formula  space group  system  method  remark  result
SrGe2Sb2  C2/m  -  N12  -  shear modulus (Hill average) 27.55 GPa; Young's modulus (Hill average) 67.28 GPa; Poisson's ratio (Hill average) 0.221; longitudinal speed of sound in a polycrystal 3.647 km/s; transverse speed of sound in a polycrystal 2.182 km/s; elastic Debye temperature 238.6 K
HgCr2O4  I41/amd  neutral H interstitial, 28-atom cell  LDA  doubtful  net spin moment of the cell 0.345 μB; largest spin moment on one atom 3.005 μB
ThIrBi  -  film with its surfaces parallel to the (110) planes, t ≈ 7 Å, outermost Th atoms replaced with Y  PBEsol  -  density of states within about 0.2 eV of the Fermi level 0.876 states/eV per atom
Hf3Pt2Se10  C2/m  nanosheet, 1L nanosheet  rVV10  -  electron affinity 4.80 eV
Ba2CdSb2  Cmc21  (100) surface, 4.9 Å film  r2SCAN+SOC  doubtful: it includes the strain energy of another functional's geometry  surface energy 0.55 J/m²
Sc5Sb4S  I4/mmm  (001) slab, d_slab = 14.2 Å  PBEsol  -  work function 4.07 eV
Cu4Zn2Sn2SeS7  P1  dopants close together  HSE06  -  shortest distance between the two Se atoms 3.753 Å
Sc4PSe2S  P2/m  neutral S interstitial, 32-atom cell, from the pure elements  r2SCAN+SOC  doubtful: it includes the strain energy of another functional's geometry  formation energy 2.18 eV
In2AlP2As  Cm  neutral P-site vacancy (site 3 of 4), vs. pure elements, 36 atoms/cell  r2SCAN  doubtful  formation energy 2.92 eV
L21 ZrAu2In  -  neutral O interstitial defect, cell size N_atoms = 32  r2SCAN  -  density of states within about 0.4 eV of the Fermi level 0.358 states/eV per atom
Ag3TeSe3F  R3m  -  WC  doubtful: it includes the strain energy of another functional's geometry  formation energy -0.20 eV per atom
Pb2CdSeTe2  P3m1  neutral Cd-on-Te antisite (next to 6 Pb), vs. pure elements, 24 atoms/cell  LDA  doubtful: it includes the strain energy of another functional's geometry  formation energy 2.11 eV
Al2Ge2O7  P21/c  -  rigid-ion Morse (force field)  -  bulk modulus 127 GPa
Ga2PSb  I-42d  (110) surface, 8.2 Å film  r2SCAN  -  surface energy 0.69 J/m²
Zr6NbRh5  Immm  -  r2SCAN  -  volume 17.9 Å³ per atom
Ni5Ge  Cmmm  -  PET-OMat-S (machine-learned potential)  -  volume 11.1 Å³ per atom
Fe15Pd  Pm-3m  neutral Fe-site vacancy (site 2 of 4), cell size N_atoms = 32  r2SCAN  -  mean outward shift of the defect site's first shell of neighbours -0.101 Å; largest shift of a host atom 0.101 Å
Bi3Se3O  P63/m  (0001) surface, 12.1 Å film  r2SCAN+rVV10  -  surface energy 0.32 J/m²
SrCaNI  P-6m2  neutral N-site vacancy, vs. pure elements, 32 atoms/cell  HSE06  doubtful: it includes the strain energy of another functional's geometry  formation energy 3.30 eV
Sr2HFCl2  P-4m2  S atom occupying a Cl lattice site, 1 in every 16 substituted  HSE06  -  lattice constant a 4.130 Å; lattice constant c 7.008 Å; mean distance from the doped site to its 9 nearest neighbours 3.098 Å; change in volume per atom 0.374 %
SnMoSe3Te  Pm  -  HSE12s  -  calculated band gap 0.00 eV
Be17Ta2  R-3m  neutral Ta-site vacancy, 38-site supercell, μ_Be at the Be-rich limit  revTPSS  doubtful: it includes the strain energy of another functional's geometry  formation energy 2.09 eV
Cd2Zn2S3Te  P3m1  -  HISS  -  calculated gap between filled and empty levels 0.816 eV
HgGe2S2  R-3m  Se atom occupying a S lattice site, 1 in every 14 substituted  r2SCAN  -  substitution energy 0.07 eV
MgAl2O4 spinel  -  Y atom occupying a Mg lattice site, 1 in every 8 substituted  revM11  -  calculated widest gap near the Fermi level 9.240 eV; calculated gap between filled and empty levels 0.000 eV
Rb2TeSe2  Cmc21  -  PET-OMat-S (machine-learned potential)  -  bulk modulus 14 GPa
SrCu2O2  Fddd  Se substituting for Cu, 1 in 12  PBEsol  -  substitution energy 0.71 eV
Ba2InO3F  P4/nmm  (100) slab, d_slab = 8.3 Å  PBEsol  -  electron affinity 2.70 eV
Ni2Sn2Sb  P-1  As atom occupying a Sb lattice site, 1 in every 6 substituted  r2SCAN  -  substitution energy -0.09 eV
ordered Mg0.5Hg0.5Te  Pmn21  (100) slab, d_slab = 6.9 Å  PBEsol  -  surface energy 0.29 J/m²
Ag2SnTe3  Cmc21  (100) slab, d_slab = 13.5 Å  r2SCAN  -  electron affinity 4.31 eV
AgAlO2  I-42d  (110) slab, d_slab = 8.7 Å  TASK  -  ionization potential 5.74 eV